Simulation summary

YFe4Si2 in P42/mnm, (100) surface, 7.0 Å film by DFT-r2SCAN => magnetization M 1.4 μB/atom
manganese dioxide (MnO₂), (001)-oriented film, about 10 Å thick, with Se for the outermost O by BEEF-vdW => magnetization M 1.0 μB/atom
BaCuMnSe₃ (barium copper manganese selenide) in #63 by r2SCAN+rVV10 => magnetization M 0.7 μB/atom
Ti₃VS₈ (titanium vanadium sulfide) in #71 by DFT-PBEsol => magnetization M 0.0 μB/atom
K₂AuCoO₄ (potassium gold cobalt oxide) in #38, (010) facet, 4.4 Å film by HISS => magnetization M 0.2 μB/atom
Fe5Si in P-3m1, (11-20) surface, 7.9 Å film by WC => magnetization M 1.8 μB/atom
intermetallic CrRu₃ in #194, (0001) facet, 10.6 Å film by DFT-r2SCAN (remark: doubtful) => magnetization M 0.3 μB/atom
intermetallic Fe₄Rh₅Zn in #123, (110) facet, 8.4 Å film by r2SCAN+rVV10 => magnetization M 1.8 μB/atom
HoOH in F-43m, (110) surface, 3.7 Å film by DFT-r2SCAN => magnetization M 1.3 μB/atom
Fe₄Pt₂Pd₂GaSi₂Ge in #107 by DFT-PBEsol => magnetization M 0.7 μB/atom
manganese gallate (MnGa₂O₄) in #12, (110) facet, 11.5 Å film by DFT-HSE06 (remark: not the ground state) => magnetization M 0.7 μB/atom
Hf₃Cr₂N₅ (hafnium chromium nitride) in #139, (110) facet, 8.8 Å film by r2SCAN+rVV10 => magnetization M 0.6 μB/atom
Cs₂Rb₂RhO₄ (cesium rubidium rhodium oxide) in #8 by DFT-PBEsol => magnetization M 0.3 μB/atom
intermetallic CrRh₆Pd in #123 by DFT-PBEsol (remark: doubtful) => magnetization M 0.1 μB/atom
intermetallic TaNb₂Mn₃ in #123, (110) facet, 4.3 Å film by DFT-PBEsol => magnetization M 0.4 μB/atom
VSnPtS₆ (vanadium tin platinum sulfide) in #8, 2D form, 2 layers by HSE06+D3(BJ) => magnetization M 0.1 μB/atom